Ta3Mo5 (P4/mmm)
functional: DFT-r2SCAN
formation enthalpy: -0.19 eV atom⁻¹

Nb4Mn (I4/m)
functional: DFT-HSE06
bulk modulus B: 192 GPa

Zr2N (I4_1/amd)
functional: WC
N(E) within ~0.2 eV of EF: 0.416 states/eV per atom

Fr3LaF6 (I4/m)
functional: DFT-HSE06
calculated energy gap: 6.99 eV

Hg6S3Se2Te (R3m)
functional: DFT-r2SCAN
remark: without LO-TO splitting
maximum zone-center phonon frequency (no LO-TO splitting): 269 1/cm

CsRbSn2O3 (R-3m), external pressure of 1.5 GPa
functional: r²SCAN-L
calculated energy gap: 1.15 eV

BeZn3Te4 (R3m)
functional: HISS+SOC
calculated energy gap: 2.66 eV

Pb2Hg4Se3S3 (P1), ε_biax = +1% in the (001) plane
functional: DFT-PBEsol
lowest optical phonon frequency at Γ (imaginary shown as negative): 16.73 1/cm
⟨ε∞⟩: 9.711
polarization-averaged long-wavelength refractive index: 3.116